First-principles data

Crystal	Symmetry	System	Theory	Remark	Result
a-GaZnO (Ga:Zn = 1:1)	-	H atom (neighbours Ga at 1.56 Å (which has 3 O); nearest O at 2.53 and 2.62 Å) at interstitial H (charge -1; as H on metal; nearest metals Ga at 1.6 Å, Zn at 2.4 Å, Ga at 3.0 Å, Ga at 3.2 Å and Zn at 3.3 Å)	r²SCAN	such values missed their lab check, which had only other elements; a learned potential made the glass; usually not the lowest form at this charge	²H quadrupole coupling constant C_Q 0.071 MHz; asymmetry parameter of the nuclear quadrupole interaction 0.07
low-density amorphous InGaZnO4 (5.53 g/cm³)	-	O atom (bonded to 2 Ga and 1 Zn; 2.98 Å from the defect) at an O vacancy (charge +2; the missing O was bonded to 1 In and 3 Zn; nearest metals Zn at 2.1 Å, In at 2.2 Å, Zn at 2.7 Å, Zn at 2.8 Å and Ga at 3.3 Å)	r²SCAN	such values missed their lab check; a learned potential made the glass; the sign means little, as η is near 1	C_Q (e²qQ/h) of ¹⁷O 3.77 MHz; asymmetry parameter of the nuclear quadrupole interaction 0.97
zinc-blende gallium arsenide	-	tellurium on the arsenic site, net charge +1 per defect, number density 1 x 10^20/cm^3, scattering by free charge carriers excluded	PBEsol (partly with r²SCAN force constants) + T-matrix and Boltzmann transport	the same calculation in r2SCAN missed its lab check on dopants that give free carriers	phonon thermal conductivity at 300 K with the defect's mass mismatch but unchanged force constants 30.8 W m-1 K-1
α-cristobalite SiO2(101) with 4.9 single silanols per nm²	-	Cl atom (in C2H6ClSi; bonded to Si; accepting 2 H bonds from O) of the adsorbed product of the step O-H* + SiMe3Cl → O-SiMe2Cl* + CH4, coverage 0.61 per nm²	r²SCAN ΔSCF on r²SCAN+rVV10 geometries	not checked against measurements; the product may have lower forms	Cl 2p3/2 XPS chemical shift from Cl bound to Si in gas-phase chlorotrimethylsilane (TMSCl) 0.57 eV; initial-state part of the Cl 2p3/2 shift (relative to Cl bonded to Si in gaseous SiMe3Cl) 1.27 eV; final-state (screening) part of the Cl 2p3/2 shift (relative to Cl bonded to Si in gaseous SiMe3Cl) -0.70 eV
w-GaN:Y with Y at 8.33% of cation sites	-	biaxially strained (+3%) (0001) film, single Ga44Y4N48 SQS, coherent polarization reversal through the layered hexagonal phase	GGA-PBEsol	-	spontaneous polarisation along c, taken as half the switched charge 115.0 μC/cm²
Ni4Sc3Ge4	No. 71	relaxed using the r2SCAN functional, a the shortest axis and c the longest	r²SCAN + SOC + Boltzmann transport with a constant mean free path	the same calculation in r2SCAN missed its lab check	apparent Hall density at T = 295 K based on the magnitude of the average RH 4.85 ×10²² cm⁻³; μ_Hall/ℓ (T = 295 K, MFP ℓ in nm) 0.555 cm2/V·s
gas-phase dissociative electron attachment e⁻ + HfCpH3 → HfH3 + Cp⁻	-	-	ωB97M-V//ωB97X-D3(BJ)	not checked against measurements	Eth (thermochemical, 0 K) 3.21 eV
gaseous HfCl(NH3)⁻	-	triplet, anion of: amminechlorohafnium	ωB97M-V//ωB97X-D3(BJ)	the singlet is spin-contaminated, so the true gap is probably about twice this; a ground state's spin is unsure; more diffuse functions might bind the anion more	ΔE(triplet → singlet) excluding zero-point energy 0.02 eV
MoSi2	I4/mmm	Ni migration by the interstitial mechanism	r²SCAN	-	magnetic moment of Ni at the transition state 0.0 μB; defect relaxation volume in the saddle-point configuration 19.2 Å³; shortest Ni–Si separation in the transition-state geometry 1.95 Å; shortest Ni–Mo separation in the transition-state geometry 2.18 Å
clean Ru(0001)	-	surface Ru atom (bonded to 9 Ru, and to Cl of the adsorbate; level with the adsorbate-free surface's top heavy atom; one of 5 alike) beside reacted WOCl4 (split into Cl3OW (on Ru) and Cl (on Ru)), adsorbed at a surface density of 0.99 × 10¹⁴ per cm²	r²SCAN on r²SCAN+rVV10 geometries	other products may be lower	Bader effective charge of ruthenium in the ground state 0.09 e; Bader charge on Ru in the core-hole state, including the charge of the hole -0.20 e; spread of initial-state Ru 3d5/2 binding-energy shifts over like sites (maximum minus minimum) 0.08 eV
C15 Cr2Ti	-	cell and coordinates from the r²SCAN meta-GGA	HSE	-	ballistic conductance per unit area across the (001) plane 0.538 ×10¹⁵ S/m²; ballistic conductance per unit area across the (110) plane 0.555 ×10¹⁵ S/m²; ballistic conductance per unit area across the (111) plane 0.558 ×10¹⁵ S/m²
reaction in water in which H2O2 oxidizes the Si–C bond of Si(OH)3-CH3 (a molecular model of an organosilicate low-k material)	-	stepwise oxidative pathway, 1 M etchant, 3 added explicit waters	PBE0-D3(BJ)/SMD//B3LYP-D4	this method missed its lab check; in ωB97M-V/SMD it lies below a neighboring minimum, so is no barrier from that side	Gibbs free energy of the first transition state (Si-O bond formation and 2 H transfers) relative to the separated reactants at 25 °C 94.0 kJ mol⁻¹